{"formula": "Ta2CaK2O7", "sg": "I4/mmm", "xc": "DFT-PBEsol", "remark": "without LO-TO splitting", "ω_max(Γ) [1/cm]": 800}
{"formula": "Ga2In4PdLa", "sg": "P4/mmm", "xc": "DFT-r2SCAN", "ΔH_f [eV atom⁻¹]": -0.54}
{"formula": "InMgPd8Pt2Ge2", "sg": "I4/mmm", "case": "+2.4% biaxial strain in the (001) plane", "xc": "DFT-r2SCAN", "cell parameter a [angstrom]": 5.793, "lattice parameter c [angstrom]": 13.56, "crystallographic density D_x [g/cm3]": 11.13, "average nearest-neighbor distance [angstrom]": 2.599, "d_min(In–first shell) [angstrom]": 2.827, "distance from indium to the furthest atom in its first coordination sphere [angstrom]": 2.897}
{"formula": "Sn2Si4C5Ge", "sg": "Pmm2", "case": "at 15 GPa", "xc": "r²SCAN-L", "D(E) averaged from about 0.4 eV below to about 0.4 eV above E_F [states/eV per atom]": 0.084}